DFT results

Formula  System  Method  Remark  Energy to release H to an interstitial site 5.3 Å into amorphous In3GaZn2O8, Fermi level at the CBM of amorphous In3GaZn2O8 [eV]
N_O with added H near the a-Al2O3/a-In3GaZn2O8 interface  0.1 Å from interface 1 on the amorphous In3GaZn2O8 side  r2SCAN  one site in one model; not checked against measurements  0.26